Simulation summary

Boltzmann equation in r2SCAN, with Mg's mass set to 65.4 run on trigonal Mg1 O2 Zn1 in No. 156, temperature: 300, grain: 20, mass of: Mg, mass: 65.4 finished: mean lattice thermal conductivity in grains of 20 nm at 300 K by the Boltzmann equation in r2SCAN, with one element's mass changed = 11.49 W/(m K)
Boltzmann equation in r2SCAN, with Sc's mass set to 69.7 run on rhombohedral Al4 N5 Sc1 in No. 160, temperature: 300, grain: 20, mass of: Sc, mass: 69.7 finished: mean lattice thermal conductivity in grains of 20 nm at 300 K by the Boltzmann equation in r2SCAN, with one element's mass changed = 20.58 W/(m K)
Boltzmann equation in r2SCAN, with Be's mass set to 65.4 run on tetragonal Be1 S2 Zn1 in No. 115, temperature: 300, grain: 20, mass of: Be, mass: 65.4 finished: mean lattice thermal conductivity in grains of 20 nm at 300 K by the Boltzmann equation in r2SCAN, with one element's mass changed = 4.37 W/(m K)
Boltzmann equation in r2SCAN, with Ge's mass set to 118.7 run on orthorhombic Ge1 O4 Sn1 in No. 65, temperature: 300, grain: 20, mass of: Ge, mass: 118.7 finished: mean lattice thermal conductivity in grains of 20 nm at 300 K by the Boltzmann equation in r2SCAN, with one element's mass changed = 9.95 W/(m K)
Boltzmann equation in r2SCAN, with Zn's mass set to 28 run on chalcopyrite zinc silicon diphosphide in No. 122, temperature: 300, grain: 20, mass of: Zn, mass: 28.0 finished: mean lattice thermal conductivity in grains of 20 nm at 300 K by the Boltzmann equation in r2SCAN, with one element's mass changed = 7.36 W/(m K)
Boltzmann equation in r2SCAN, with C's mass set to 14 run on rhombohedral Al1 C1 N1 Si1 in No. 160, temperature: 300, grain: 20, mass of: C, mass: 14.0 finished: mean lattice thermal conductivity in grains of 20 nm at 300 K by the Boltzmann equation in r2SCAN, with one element's mass changed = 32.79 W/(m K)
Boltzmann equation in r2SCAN, with Mg's mass set to 65.4 run on tetragonal Be2 Mg1 S3 in No. 119, temperature: 300, grain: 20, mass of: Mg, mass: 65.4 finished: mean lattice thermal conductivity in grains of 20 nm at 300 K by the Boltzmann equation in r2SCAN, with one element's mass changed = 6.26 W/(m K)
Boltzmann equation in r2SCAN, with P's mass set to 14.8 run on tetragonal Al1 C2 P1 in No. 122, temperature: 300, grain: 20, mass of: P, mass: 14.8 finished: mean lattice thermal conductivity in grains of 20 nm at 300 K by the Boltzmann equation in r2SCAN, with one element's mass changed = 18.86 W/(m K)
Boltzmann equation in r2SCAN, with Si's mass set to 12 run on cubic C7 Si1 in No. 215, temperature: 300, grain: 20, mass of: Si, mass: 12.0 finished: mean lattice thermal conductivity in grains of 20 nm at 300 K by the Boltzmann equation in r2SCAN, with one element's mass changed = 40.18 W/(m K)
Boltzmann equation in r2SCAN, with Ga's mass set to 27 run on rhombohedral Al1 F6 Ga1 in No. 148, temperature: 300, grain: 20, mass of: Ga, mass: 27.0 finished: mean lattice thermal conductivity in grains of 20 nm at 300 K by the Boltzmann equation in r2SCAN, with one element's mass changed = 7.84 W/(m K)
Boltzmann equation in r2SCAN, with Ga's mass set to 27 run on tetragonal Ga2 Ge1 N4 Zn1 in No. 111, temperature: 300, grain: 20, mass of: Ga, mass: 27.0 finished: mean lattice thermal conductivity in grains of 20 nm at 300 K by the Boltzmann equation in r2SCAN, with one element's mass changed = 11.07 W/(m K)
Boltzmann equation in r2SCAN, with Ga's mass set to 27 run on CuAu-ordered GaAlN2, temperature: 300, grain: 20, mass of: Ga, mass: 27.0 finished: mean lattice thermal conductivity in grains of 20 nm at 300 K by the Boltzmann equation in r2SCAN, with one element's mass changed = 31.76 W/(m K)
Boltzmann equation in r2SCAN, with Sn's mass set to 178.5 run on orthorhombic Hf1 O4 Sn1 in No. 31, temperature: 300, grain: 20, mass of: Sn, mass: 178.5 finished: mean lattice thermal conductivity in grains of 20 nm at 300 K by the Boltzmann equation in r2SCAN, with one element's mass changed = 8.11 W/(m K)